{"formula": "CmPt2", "sg": "No. 227", "case": "(111) slab, terminated by half a plane of Cm over Pt and, on the other side, terminated by half a plane of Cm over 3 Pt", "xc": "r2SCAN meta-GGA", "mean surface energy [J/m²]": 1.57, "mean tensile surface stress averaged over directions [N/m]": 0.4}
{"formula": "beta-pearl ash", "case": "point defect Vac(O), 8f (0.17, 0.4, 0.69)", "xc": "DD-RSH-CAM", "remark": "further charges may be stable", "transition level above valence band (+2/+1) [eV]": 3.27, "transition level below conduction band (+2/+1) [eV]": 5.72, "transition level above valence band (+1/0) [eV]": 4.68, "transition level below conduction band (+1/0) [eV]": 4.31}
{"formula": "β-silicon nitride", "case": "O(N)–O(i) center", "xc": "HSE06 hybrid DFT", "net spin moment (charge 0) [μB]": 1, "net spin moment (charge -1) [μB]": 0, "net spin moment (charge -3) [μB]": 0}
{"formula": "GeAsSe", "sg": "No. 12", "case": "point defect I(Se), under the most favorable growth conditions for the defect", "xc": "r2SCAN+rVV10 with HSE06 band edges", "remark": "further charges may be stable", "formation energy with Fermi level at valence band top (charge +1) [eV]": 1.14, "formation energy with Fermi level at valence band top (charge 0) [eV]": 1.82}
{"formula": "Zn3Se2S", "sg": "Cc", "case": "Se vacancy, site 4a at 0.38 0.25 0.63", "xc": "r2SCAN with HSE06 band edges", "remark": "further charges may be stable", "transition level above valence band (+2/0) [eV]": 1.42, "transition level below conduction band (+2/0) [eV]": 1.25}
{"formula": "indium(III) phosphide", "case": "N diffusing interstitially, zinc-blende, charge state +1, unpaired electrons: 2", "xc": "CCSD(T) embedded in RPA+", "remark": "If the spin changes on the way, to 0 unpaired electrons, the barrier in r2SCAN could be as low as 1.08 eV; If the spin changes on the way, to 0 unpaired electrons, the barrier in HSE06 could be as low as 1.18 eV; The program warned of gap_may_close; The region's orbitals weren't clearly set apart from the rest in both structures, so the two regions may not be alike; The program warned of embedding_orbital_count_uncertain and gap_may_close", "migration barrier (in all three dimensions) [eV]": 1.56}
{"formula": "Ba5LaO6", "sg": "C2/m", "xc": "r2SCAN meta-GGA", "energy of formation [eV per atom]": -2.83}
{"formula": "InSiTe3", "sg": "No. 162", "case": "point defect As(Te), under the most favorable growth conditions for the defect", "xc": "r2SCAN+rVV10 with HSE06 band edges", "formation energy with Fermi level at valence band top (charge 0) [eV]": 1.25, "formation energy with Fermi level at valence band top (charge -1) [eV]": 1.27}
{"formula": "CaGa2As2", "sg": "P63/mmc", "case": "(0001) surface, ending in Ga over As, from the bulk band edges", "xc": "r2SCAN meta-GGA", "ionization potential [eV]": 4.07}
{"formula": "cobalt niobate", "sg": "No. 60", "case": "(110) slab, terminated by O over O and CoNb, from the bulk band edges", "xc": "HSE06 hybrid DFT", "ionization potential [eV]": 7.01}
{"formula": "CaGe2O5", "sg": "P-1", "case": "Fe on Ge's site, site 1b at 0 0 0.5", "xc": "r2SCAN with HSE06 band edges", "transition level above valence band (+1/0) [eV]": 1.27, "transition level below conduction band (+1/0) [eV]": 3.35, "transition level above valence band (0/-1) [eV]": 2.32, "transition level below conduction band (0/-1) [eV]": 2.30}
{"formula": "baddeleyite (zirconium oxide)", "case": "Si(Zr)–O(i) center", "xc": "PBE0", "remark": "the host may rearrange around Si_Zr–O_i(+2)", "binding energy (positive if they attract) (Si_Zr(0) + O_i(+2) → Si_Zr–O_i(+2)) [eV]": 1.01}
{"formula": "LaOS", "sg": "No. 64", "case": "point defect Vac(S)", "xc": "r2SCAN with HSE06 band edges", "unpaired electrons (charge 0)": 0.00, "unpaired electrons (charge -1)": 1, "unpaired electrons (charge -2)": 0.00}
{"formula": "quartz-type germanium oxide", "case": "Si(Ge)–Y(Ge) center", "xc": "HSE06 hybrid DFT", "remark": "Si_Ge–Y_Ge can rearrange into a lower defect; the host may rearrange around Si_Ge–Y_Ge(+2); Y_Ge can rearrange into a lower defect; the host may rearrange around Y_Ge(+2); a lower state of Y_Ge(+2) may be missing", "binding energy (positive if they attract) (Fermi level at the host's own trapped hole's level) [eV]": 0.06}
{"formula": "baddeleyite titania", "case": "self-trapped hole polaron", "xc": "r2SCAN meta-GGA", "trapping energy [eV]": 0.06, "level above valence band [eV]": 0.60, "distortion energy [eV]": 0.54}
{"formula": "SrCa3Te4", "sg": "No. 65", "case": "point defect H(i), under the most favorable growth conditions for the defect", "xc": "r2SCAN+rVV10 with HSE06 band edges", "formation energy with Fermi level at valence band top (charge +1) [eV]": 1.10, "formation energy with Fermi level at valence band top (charge -1) [eV]": 3.12}
{"formula": "barium hexafluorozirconate", "sg": "No. 67", "case": "point defect F(i), under the most favorable growth conditions for the defect", "xc": "r2SCAN with HSE06 band edges", "formation energy with Fermi level in mid gap [eV]": -0.28}
{"formula": "InAlN2", "sg": "No. 33", "case": "Al–In antisite pair, charge: 0", "xc": "r2SCAN meta-GGA", "energy to exchange two nearby atoms [eV]": 0.68}
{"formula": "wurtzite AlN", "sg": "P63mc", "case": "Hf on Al's site next to Sc on Al's site", "xc": "r2SCAN meta-GGA", "binding energy (positive if they attract) (Hf_Al(+1) + Sc_Al(0) → Hf_Al–Sc_Al(+1)) [eV]": 0.02, "binding energy (positive if they attract) (Hf_Al(0) + Sc_Al(0) → Hf_Al–Sc_Al(0)) [eV]": 0.51, "binding energy (positive if they attract) (Hf_Al(-1) + Sc_Al(0) → Hf_Al–Sc_Al(-1)) [eV]": 0.79}
{"formula": "Sr2IrN2", "sg": "No. 139", "case": "(001) slab, terminated by SrN over Ir", "xc": "r2SCAN meta-GGA", "work function [eV]": 1.57}
{"formula": "La6Ir2O", "sg": "P21/c", "xc": "r2SCAN meta-GGA", "volume [Å³ per atom]": 27.7}
{"formula": "GaS2", "sg": "No. 2", "case": "(10-1) slab, terminated by S over Ga, from the bulk band edges", "xc": "r2SCAN+rVV10", "ionization potential [eV]": 5.97}
{"formula": "wurtzite gallium(III) nitride", "case": "Al(Ga)–In(Ga) center", "xc": "HSE06 hybrid DFT", "binding energy (positive if they attract) (Fermi level at the valence band's top) [eV]": 0.03, "binding energy (positive if they attract) (Fermi level at mid-gap) [eV]": 0.03, "binding energy (positive if they attract) (Fermi level at the conduction band's bottom) [eV]": 0.03, "binding energy (positive if they attract) (between neutral defects) [eV]": 0.03}
{"formula": "ZrAu2", "sg": "No. 139", "case": "(110) slab, terminated by ZrAu2 over ZrAu2", "xc": "r2SCAN meta-GGA", "outer atoms move out from slab middle (Zr) [Å]": -0.01, "outer atoms move out from slab middle (Au) [Å]": 0.01}
{"formula": "Sc5NiPd4", "sg": "No. 123", "case": "(001) slab, terminated by Sc over Pd, Sc and Ni", "xc": "r2SCAN meta-GGA", "work function [eV]": 3.66}
{"formula": "Zn2AlO2N", "sg": "No. 36", "case": "point defect C(O)", "xc": "HSE06 hybrid DFT", "remark": "further charges may be stable", "transition level above valence band (-1/-2) [eV]": 3.07, "transition level below conduction band (-1/-2) [eV]": 0.24}
{"formula": "Ag2MgSnS4", "sg": "No. 111", "case": "point defect Vac(Sn), under the most favorable growth conditions for the defect", "xc": "r2SCAN with HSE06 band edges", "remark": "further charges may be stable", "formation energy with Fermi level at valence band top (charge +2) [eV]": 1.34, "formation energy with Fermi level at valence band top (charge +1) [eV]": 2.01, "formation energy with Fermi level at valence band top (charge 0) [eV]": 2.92, "formation energy with Fermi level at valence band top (charge -1) [eV]": 4.51, "formation energy with Fermi level at valence band top (charge -2) [eV]": 6.02, "formation energy with Fermi level at valence band top (charge -3) [eV]": 7.90}
{"formula": "Rb2ThF6", "sg": "P-62m", "case": "Pr on Th's site", "xc": "DD-RSH-CAM", "remark": "further charges may be stable; 4f levels left out", "transition level above valence band (+1/0) [eV]": 1.76, "transition level below conduction band (+1/0) [eV]": 10.90, "transition level above valence band (0/-1) [eV]": 4.10, "transition level below conduction band (0/-1) [eV]": 8.57}
{"formula": "Sc4CON2", "sg": "No. 139", "case": "(101) slab, terminated by half a plane of ScO over ScN", "xc": "r2SCAN meta-GGA", "surface energy [J/m²]": 1.99}
{"formula": "spinel trinickel tetrasulfide", "xc": "r2SCAN meta-GGA", "net moment [μB per atom]": 0.04}
{"formula": "C14H28CoN2O12", "sg": "No. 2", "case": "(011) slab, terminated by HO2 over H, from the bulk band edges", "xc": "r2SCAN+U+rVV10", "ionization potential [eV]": 6.16}
{"formula": "Cu2ZnGeS1.5Se2.5", "sg": "No. 121", "case": "randomly mixed alloy", "xc": "r2SCAN meta-GGA", "mean nearest neighbour distances (Cu–S) [Å]": 2.27, "mean nearest neighbour distances (Cu–Se) [Å]": 2.40, "mean nearest neighbour distances (Zn–S) [Å]": 2.37, "mean nearest neighbour distances (Zn–Se) [Å]": 2.46, "mean nearest neighbour distances (Ge–S) [Å]": 2.29, "mean nearest neighbour distances (Ge–Se) [Å]": 2.40}